DFT results

HSEsol predicts that a sheet of HfSn3Se8 has an electron affinity (EA) of 5.7 eV.

GGA-PBEsol gives a (11-20)-oriented surface of Zn4SSe2Te (No. 156) (8.2 Å thick) an electron affinity (EA) of 3.8 eV.

RPBE predicts that a nanosheet of Cd2SbPS6 (remark: doubtful) has an electron affinity (EA) of 4.5 eV.

r2SCAN+rVV10 gives a nanosheet of 2H-WSSe (No. 186) (2-layer-thick film) (remark: doubtful) an electron affinity (EA) of 3.5 eV.

HSE06@PBE predicts that the (11-20) surface of ZrSiC2 (P63mc) (5.0 Å film) has an electron affinity (EA) of 3.3 eV.

GGA-PBE predicts that a neutral missing Te atom (6-fold site) in a sheet of Sb2SSeTe (simulation box of 20 atoms) (remark: doubtful) has an electron affinity (EA) of 4.5 eV.

revPBE+D3(BJ) gives a (010)-oriented surface of beta-LiAsSe2 (8.1 Å thick) an electron affinity (EA) of 4.4 eV.

GGA-PBE predicts that a (001)-oriented surface of rutile-type ZnF2 (6.3 Å thick) has an electron affinity (EA) of 4.5 eV.

r²SCAN predicts that a (11-20)-oriented surface of ferroelectric LiTaO3 (10.3 Å thick) has an electron affinity (EA) of 3.1 eV.

In experiments on ZnS (phase not stated), the electron affinity is 3.9 eV (300 K). revPBE+D3 gives a (10-10)-oriented surface of 6H-ZnS (10.8 Å thick) an electron affinity (EA) of 3.7 eV.

HSE06@PBE predicts that a (001)-oriented surface of high-temperature clinoenstatite (MgSiO3) (4.9 Å thick) has an electron affinity (EA) of 2.0 eV.

GGA-PBEsol predicts that a (010)-oriented surface of AgPS3 (No. 12) (13.5 Å thick) has an electron affinity (EA) of 4.0 eV.

PW91 predicts that the (100) surface of Cs3BrI2 (Cmmm) (9.4 Å film) has an electron affinity (EA) of 1.5 eV.

When Al2O3 (phase not stated) is measured, the electron affinity is 1 eV. PBEsol+D3(BJ) predicts that the (100) surface of theta-Al2O3 (C2/m) (17.3 Å film) has an electron affinity (EA) of 2.7 eV.

PBE+D3(BJ) gives a nanosheet of AsSbSTe2 (No. 160) (1 layer thick) an electron affinity (EA) of 4.0 eV.

PBE+D3 predicts that the (010) surface of Al3P2As (Imm2) (17.6 Å film) has an electron affinity (EA) of 4.5 eV.

GGA-PBEsol predicts that the (010) surface of CdZnO2 (Pmc21) (18.0 Å film) has an electron affinity (EA) of 5.3 eV.

HSEsol predicts that a (010)-oriented surface of HfTiO4 (No. 7) (14.8 Å thick) has an electron affinity (EA) of 3.9 eV.

As measured, In2O3 (Ia-3) has an electron affinity of 4.45 eV. GGA-PBE gives a (0001)-oriented surface of rh-In2O3 (7.3 Å thick) an electron affinity (EA) of 5.1 eV.

HSE gives a sheet of Sn2S3Se (Pm) (3 layers) (remark: doubtful) an electron affinity (EA) of 5.1 eV.

DFT-LDA predicts that a (0001)-oriented surface of ScInO3 (No. 148) (9.6 Å thick) has an electron affinity (EA) of 3.8 eV.

HSE06@PBE predicts that a sheet of GeC (P63/mmc) (2 layers) has an electron affinity (EA) of 3.5 eV.

GGA-PBE gives a (11-20)-oriented surface of CdZn3S2Se2 (No. 156) (6.0 Å thick) an electron affinity (EA) of 3.9 eV.

PBE+D3(BJ) predicts that a (11-20)-oriented surface of InGaSb2 (No. 156) (4.5 Å thick) has an electron affinity (EA) of 3.5 eV.